{"compound": "electron-impact ion-pair formation from gas-phase ZrF2Cl giving ZrFCl⁺ and F⁻", "method": "B2GP-PLYP-D3(BJ)//ωB97X-D3(BJ)", "remark": "not checked against measurements", "thermochemical threshold energy at 0 K [eV]": 10.76}
{"compound": "gas-phase reaction SiHBr3 → SiBr3 + H", "method": "a collision-limit estimate on CCSD(T)//PBE0-D3(BJ) with Lindemann falloff", "remark": "not checked against measurements", "log10 of an upper bound on the rate constant in s⁻¹ (300 °C, in 100 Pa of N2)": -18.1}
{"compound": "amorphous sp²-bonded BN", "system": "one NH3 molecule, at one cell's lowest site, centred 1.93 Å from the nearest atom of the undisturbed glass, closest contact N to B 1.58 Å, at rest", "method": "r2SCAN+rVV10", "remark": "the glass is a bond-switching model; bonds of the glass change; for the intact gas, which may also react with the glass", "harmonic wavenumber of the guest with the glass held still (7th highest mode) [cm-1]": 970, "harmonic wavenumber of the guest with the glass held still (8th highest mode) [cm-1]": 930, "harmonic wavenumber of the guest with the glass held still (9th highest mode) [cm-1]": 610, "harmonic wavenumber of the guest with the glass held still (10th highest mode) [cm-1]": 470, "harmonic wavenumber of the guest with the glass held still (11th highest mode) [cm-1]": 370, "harmonic wavenumber of the guest with the glass held still (12th highest mode) [cm-1]": 270}
{"compound": "the reaction CH2CCHCH* + O* → CH2CCHC* + OH* on Ir(111)", "method": "harmonic transition-state theory on r2SCAN+rVV10//rev-vdW-DF2", "remark": "the same calculation in rev-vdW-DF2 missed its lab check on barriers", "log10 of the forward rate constant in s⁻¹ (200 °C, per site at unit coverages)": -1.0, "log10 of the forward rate constant in s⁻¹ (300 °C, per site at unit coverages)": 1.5, "log10 of the forward rate constant in s⁻¹ (400 °C, per site at unit coverages)": 3.3, "log10 of the backward rate constant in s⁻¹ (300 °C, per site at unit coverages)": 3.6}
{"compound": "hydroxylated anatase TiO2(001), with 4.7 terminal OH per nm², after replacing 3.1 OH per nm² by Br", "system": "reaction OH(surface) + 1/2 Br2(g) → Br(surface) + 1/2 O2(g) + 1/2 H2(g), 1.28 nm² cell", "method": "HSE06//r2SCAN+rVV10", "remark": "not checked against measurements", "mean reaction energy (from zero up to this coverage) [eV]": 2.09}
{"compound": "an α-In2Se3-type monolayer of In2S3", "system": "at +1% biaxial strain, uniform polarization reversal at fixed lattice", "method": "DFT-r2SCAN", "remark": "not checked against measurements", "switching barrier [meV per 5-atom cell]": 52.15}
{"compound": "an isolated pair of neutral Mg and Y atoms", "system": "lowest electronic state found, relative to the separate atoms", "method": "scalar-relativistic ωB97M-V", "remark": "not checked against measurements", "interaction energy (3 Å apart) [eV]": 0.105}
{"compound": "wurtzite AlN with Zn on 8.33% of the cation sites and Hf on 8.33% of the cation sites", "system": "(0001) film at +1% biaxial strain, one quasi-random Al40Zn4Hf4N48 cell", "method": "DFT-r2SCAN", "remark": "not checked against measurements", "longitudinal sound speed along c at open circuit [km/s]": 8.81}
{"compound": "gaseous InMe2(OCH2CF3)", "system": "name: dimethyl(2,2,2-trifluoroethoxo)indium", "method": "ωB97X-D3(BJ)", "Hirshfeld charge on the In atom [e]": 0.63, "Hirshfeld charge on each methyl ligand [e]": -0.15, "Hirshfeld charge on the 2,2,2-trifluoroethoxo ligand [e]": -0.34}
{"compound": "cubic InP", "space_group": "F-43m, No. 216", "system": "H_i, charge +1, C3v symmetry, local vibrational mode: the 4th highest of 4 found about its light atoms, mostly of atoms other than the defect's H, in a phonon gap", "method": "DFT-r2SCAN", "remark": "further local modes may be missing", "share of the mode's kinetic energy (on a P 1.42 Å from the defect's H)": 0.81, "share of the mode's kinetic energy (on an In 2.13 Å from the defect's H)": 0.03, "share of the mode's kinetic energy (on the defect's H)": 0.02}
{"compound": "InGaZnO4 (amorphous, low density, 5.24 g/cm³)", "system": "In atom (neighbours O at 2.12, 2.25, 2.26 and 2.38 Å; nearest metal Zn at 2.96 Å; 2.42 Å from the defect) with the most spin in its sphere at an O vacancy holding one H (charge 0; as H on metal; the missing O was bonded to 2 In and 2 Zn; nearest metals In at 2.1 Å, Zn at 2.4 Å, In at 2.4 Å, Zn at 2.6 Å and Ga at 4.1 Å)", "method": "DFT-r2SCAN", "remark": "not checked against measurements; a learned potential made the glass; this method's Ga and In couplings were 30 to 70% too small in two measured radicals; the isotropic part lacks core polarization; this form is never the stable one in HSE06", "isotropic ¹¹⁵In hyperfine coupling [MHz]": 5323, "principal ¹¹⁵In hyperfine value (smallest in size) [MHz]": 5248, "principal ¹¹⁵In hyperfine value (middle in size) [MHz]": 5253, "principal ¹¹⁵In hyperfine value (largest in size) [MHz]": 5468}
{"compound": "amorphous Ga2O3", "system": "Ga atom (neighbours O at 1.86, 1.93, 1.95, 1.96 and 2.00 Å; nearest metal Ga at 2.81 Å; 2.33 Å from the defect) at interstitial H (charge +1; as a hydroxyl; nearest metals Ga at 2.3 Å, Ga at 2.3 Å, Ga at 2.8 Å, Ga at 2.8 Å and Ga at 3.2 Å)", "method": "DFT-r2SCAN", "remark": "not checked against measurements; a learned potential made the glass; without the cell's charged background, about 0.2 eV higher per unit of positive charge; with the core hole its sign may differ", "initial-state Ga 1s binding-energy shift (relative to its element's mean in the defect-free film) [eV]": 0.54, "initial-state Ga 1s binding-energy shift (relative to the same atom without the defect) [eV]": 0.64}